First-principles data

Within CCSD(T)//ωB97X-D3(BJ), gaseous Nb(NtBu)H2 (name: (tert-butylimido)dihydridoniobium) (remark: not checked against measurements) is found to have a vertical ionization energy of 7.05 eV, a vertical electron affinity of 0.49 eV, an adiabatic electron affinity of 1.07 eV and an anion vertical detachment energy of 1.45 eV.
Within r²SCAN+rVV10, a free-standing (010) film of 6 cation layers cut from monoclinic (P21/c) HfO2 (with 2 × (O replaced by 2 F) on each face per 26 Å² cell) (remark: not checked against measurements) is found to have a surface stress along the cell's 5.09 Å edge (positive if tensile) of 0.08 N/m, a surface stress perpendicular to the cell's 5.09 Å edge (positive if tensile) of -0.78 N/m and a magnitude of the shear surface stress along the cell's 5.09 Å edge of 0.38 N/m.
Within r²SCAN, an O atom (bonded to 3 In and 1 Zn; 3.87 Å from the defect) at an O vacancy (charge 0; the missing O was bonded to 3 In and 1 Ga; nearest metals In at 1.4 Å, Ga at 2.1 Å, In at 2.3 Å, In at 2.6 Å and Zn at 3.3 Å) in a-InGaZnO (In:Ga:Zn = 3:2:1) (remark: such values missed their lab check; a learned potential made the glass; it may ionize in a larger cell) is found to have a quadrupole coupling C_Q of ¹⁷O of 3.86 MHz and a field-gradient asymmetry η of 0.20.
Within HSE06 on r²SCAN geometries, carbon-doped germanium (Fd-3m) with a substitutional dopant concentration of 8.1×10²⁰ cm⁻³ (1.85 at.%) (periodic charge-neutral doping, pristine r2SCAN lattice constants, SOC not included, using the L-valley conduction band edge) (remark: not checked against measurements; the band edge that is followed isn't the host's outermost in this method) is found to have a theoretical band gap of the undoped host of 0.752 eV.
the reaction CH3CN* → CH2CN* + H* on Co/Si-terminated CoSi(100) was studied in rev-vdW-DF2, where its C-H distance in the transition state (breaking bond) equals 1.56 Å, its magnitude of the transition state's imaginary frequency (rigid slab) equals 873 cm-1, its net Bader charge on the adsorbate in the transition state equals -0.42 e and its zero-point correction to the forward barrier equals -0.15 eV.
a shorted capacitor of wurtzite Al0.67Sc0.33N (0001) between Ti-ended TiN(111) electrodes (8 cation planes thick, ordered alloy with zigzag chains of the rarer cation, at -1% biaxial strain, rock-salt TiN strained to fit the film, abrupt single-domain model) was studied in HSE06 band edges on the r²SCAN+rVV10 line-up (remark: this method missed its lab check; the electrode is strained by up to 6.5%), where its electron barrier (interface that the polarization points away from) equals 1.17 eV, its electron barrier (interface that the polarization points toward) equals 2.28 eV, its hole barrier (interface that the polarization points away from) equals 3.33 eV and its hole barrier (interface that the polarization points toward) equals 2.22 eV.
polar orthorhombic (Pca21) HfO2 with Mg on 3.12% of the cation sites and compensating vacancies on 1.56% of the O sites (stress-free, one quasi-random Hf31MgO63 cell, uniform polarization reversal with oxygen crossing the cation planes, through Pbcm) was studied in r²SCAN+rVV10 (remark: this method missed its lab check; real films switch at far lower fields), where its intrinsic coercive field from the path's steepest slope (forward) equals 17.3 MV/cm and its intrinsic coercive field from the path's steepest slope (backward) equals 17.3 MV/cm.
Within HSE, the (Cu_Zn–V_O) defect complex in zinc oxide (ZnO) (charge +2, spin 1/2, about Cs symmetry, nucleus: O with 1 Cu at 1.85 Å and 3 Zn at 1.97 to 2.02 Å, 1.85 Å from the atom with the most spin, mean of 2 alike) is found to have an isotropic ¹⁷O hyperfine coupling a of -14.2 MHz, an axial ¹⁷O hyperfine coupling b (A∥ = a + 2b) of -12.6 MHz, a quadrupole coupling eQVzz/h of ¹⁷O of -1.13 MHz, a field-gradient asymmetry η of 0.66, a net spin on the atom (in its Voronoi cell) of 0.068 electrons and a net s spin on the atom (in its PAW sphere) of 0.002 electrons.
The (F_O–V_Ga) defect complex in beta-Ga2O3 [C2/m] (charge +1, spin 3/2, on the Ga site with 4 O at a mean 1.84 Å and the O site with 3 Ga at a mean 1.91 Å, about Cs symmetry, nucleus: Ga with 6 O at 1.91 to 2.12 Å, 4.51 Å from the atom with the most spin) was studied in HSE (remark: the ground state is unsure), where its quadrupole coupling eQVzz/h of ⁶⁹Ga equals 12.5 MHz, its field-gradient asymmetry η equals 0.35, its net spin on the atom (in its Voronoi cell) equals -0.007 electrons, its net s spin on the atom (in its PAW sphere) equals -0.005 electrons, its net p spin on the atom (in its PAW sphere) equals -0.006 electrons and its net d spin on the atom (in its PAW sphere) equals 0.002 electrons.
the intermediate in the aqueous cleavage of the P-O bond of PH(O)(OCH2CH3)-OCH2CH3 by OH⁻ (3 further explicit waters, etchant at 1 mol/L, associative path; at this point: adduct) was studied in ωB97M-V/SMD//B3LYP-D4, where its P-O Wiberg bond order (bond to the leaving group) equals 0.48, its intrinsic atomic orbital charge on the central P equals 1.91 e and its intrinsic atomic orbital charge on the leaving O equals -0.73 e.
The reaction O-[C3H9Si]* + HfCp(NMe2)3 → O-Hf(C5H5)(NMe2)2* + [C3H9Si]NMe2 (HfCp(NMe2)3 = (cyclopentadienyl)tris(dimethylamido)hafnium) at a full inhibitor layer of (dimethylamino)trimethylsilane (bound by SiMe3(NMe2) + H* → SiC3H9* + C2H7N; 2.8 per nm²) on OH-terminated amorphous SiO2 (4.1 OH nm⁻²) (A = 1.45 nm² per cell) was studied in optB88-vdW//r²SCAN+rVV10 (remark: not checked against measurements; one patch of a glass that a learned potential made; the slab has a lower form), where its reaction energy (from the separated reactants to the adsorbed products) equals -0.45 eV and its reaction energy (from the separated reactants to the separated products) equals -0.25 eV.
cyclo[C(CH(CH3)2)CH2CH2C(CH3)CHCH](ads) → cyclo[C(CH(CH3)2)CHCH2C(CH3)CHCH](ads) + H(ads) on Ru(10-11) was studied in rev-vdW-DF2 (remark: not checked against measurements), where its reaction energy (each species adsorbed separately) equals -0.67 eV.
the gas-phase protolysis CoCp(CO)2 + HCl → CoCl(CO)2 + CpH was studied in ωB97X-D3(BJ), where its Co-Cl distance (new bond in the first product) equals 2.14 Å, its Co-Cl Mayer bond order (new bond in the first product) equals 0.91, its Hirshfeld charge on the Co in the first product equals 0.17 e, its H-C distance (new bond in the second product) equals 1.11 Å and its H-C Mayer bond order (new bond in the second product) equals 0.92.
the reaction cyclo[CCH(O)CHCHCHCH]* + O* → cyclo[CCCH(O)CHCHCH]* + OH* on Rh(211) was studied in RPBE//rev-vdW-DF2, where its activation barrier from the separately adsorbed reactants equals 1.08 eV.
Within LAK on r²SCAN geometries, an O atom (bonded to 3 In and 1 Zn; 1.96 Å from the defect) at an O vacancy (charge +2; the missing O was bonded to 3 In and 1 Zn; nearest metals In at 2.1 Å, In at 2.2 Å, Zn at 2.4 Å, In at 2.8 Å and Zn at 3.5 Å) in a-InGaZnO (In:Ga:Zn = 1:1:2) (remark: such values missed their lab check; a learned potential made the glass; includes a lasting rearrangement of the glass) is found to have a quadrupole coupling C_Q of ¹⁷O of -3.49 MHz.
the Na-Hg compound NaHg2 [P6/mmm] (relaxed using the r2SCAN functional) was studied in PBEsol + Boltzmann transport with a constant relaxation time (remark: the same calculation in r2SCAN missed its lab check on Hall coefficients for a constant mean free path; the lattice has imaginary phonons at 295 K in one or more functionals; a component's sign depends on the scattering that is assumed), where its ordinary weak-field Hall coefficient at 295 K (negative if electron-like) (field along a) equals -0.673 ×10⁻¹⁰ m³/C, its ordinary weak-field Hall coefficient at 295 K (negative if electron-like) (field along c) equals -0.161 ×10⁻¹⁰ m³/C and its ordinary weak-field Hall coefficient at 295 K (negative if electron-like) (averaged over directions) equals -0.502 ×10⁻¹⁰ m³/C.
An O atom (neighbours Zn at 1.94 Å (which has 4 O), Zn at 1.95 Å (4 O), Zn at 2.06 Å (5 O), In at 2.51 Å (6 O); 3.32 Å from the defect) at an O vacancy (charge 0; the missing O was bonded to 2 In and 2 Zn; nearest metals In at 1.7 Å, Zn at 1.8 Å, In at 2.4 Å, Ga at 3.0 Å and Zn at 3.5 Å) in InGaZnO4 in the amorphous phase was studied in LAK on r²SCAN geometries (remark: such values missed their lab check; a learned potential made the glass; includes a lasting rearrangement of the glass), where its quadrupole coupling C_Q of ¹⁷O equals 3.59 MHz and its field-gradient asymmetry η equals 0.20.
Within optB88-vdW//rev-vdW-DF2, surface-bound CH3CH2CH2CH2 on silicon-terminated C54-TiSi2(111) (remark: the same calculation in rev-vdW-DF2 missed its lab check) is found to have a formation energy (against CH4(g) and H2(g)) of 1.97 eV.
titanium-doped In2O3 (Ia-3) with [Ti_In] = 1.9×10²¹ cm⁻³ (6.25% of that sublattice) (neutral dopant in a periodic supercell, site coordinated by 6 O, undoped r2SCAN lattice parameters, site symmetry 2, without SOC) was studied in r²SCAN (remark: not checked against measurements; another form is close in energy, and other methods may prefer it; one dopant per cell can't show mixed charge states), where its number of free electrons per dopant equals 1.
Within PBEsol on r²SCAN geometries, an isolated Cu atom dissolved in bond-switching-generated amorphous SiO2 of standard density (charge -1, Fermi level at the gap centre, ⟨lowest-energy site⟩ averaged over the simulation cells) (remark: not checked against measurements; the glass is a bond-switching model) is found to have a solution energy (against bulk Cu) of 4.23 eV and a solution energy (against a free Cu atom) of 0.16 eV.
the aqueous cleavage of the Si-Si bond of SiH(SiH3)2-SiH3 (a cluster model of silicon) by NH3 (3 further explicit waters, etchant at 1 mol/L, direct path with no adduct) was studied in r²SCAN-D4/SMD//B3LYP-D4 (remark: this method missed its lab check), where its Gibbs energy of the reactant complex relative to the separated reactants (25 °C) equals 30.3 kJ/mol, its Gibbs energy of the transition state relative to the separated reactants (Si-N forms, Si-Si breaks and H transfer, 25 °C) equals 146.8 kJ/mol and its Gibbs energy of the product complex relative to the separated reactants (25 °C) equals 25.5 kJ/mol.
Within LAK on r²SCAN geometries, F-43m InAs with [Be_In] = 1.1×10²¹ cm⁻³ (6.25% of In sites) (periodic impurity array (q = 0), undoped r2SCAN+rVV10 latt. params., w/o SOC) (remark: not checked against measurements) is found to have a Fermi level below the valence band edge (undoped host with as many holes in jellium) of 0.271 eV.
the oxidation of the Ge–Ge bond in the germanium cluster model GeH(GeH3)F–GeH3 by HO2⁻ in aqueous solution (reactants plus 3 explicit H2O, etchant conc. 1 M, multistep oxidative route) was studied in PBE0-D3(BJ)/SMD//B3LYP-D4 (remark: this method missed its lab check; the change with temperature is unreliable; ωB97M-V's barriers for Ge and SiGe are far above those from measured etch rates), where its log10 of the Eyring rate per bond in s⁻¹ (80 °C, 1 mol/L of etchant) equals 2.0.
An F atom (bonded to Hf, and to Cu of the surface; one of 2 alike) of intact adsorbed HfF4 on clean Cu(111) (surface coverage 1.14 nm⁻²) was studied in RPBE ΔSCF on r²SCAN+rVV10 geometries (remark: its lab check passed, but had no case like this), where its core-level F 1s binding energy (from the Fermi level, calibrated to one measured line) equals 684.11 eV.